We ran r²SCAN+rVV10 on a surface O atom (bonded to Si, and to C of the adsorbate; 2.2 Å below the adsorbate-free surface's top heavy atom) beside reacted MeCHO (inserted into a surface Si-O bond) on amorphous SiO2 with 4.1 OH per nm² (coverage 0.69 per nm²) (remark: one small patch, and a learned potential made the glass; the surface is metastable, as it has a lower form; other products may be lower) and found that its bond length O-Si is 1.62 Å and its bond length O-C (to the adsorbate) is 1.41 Å.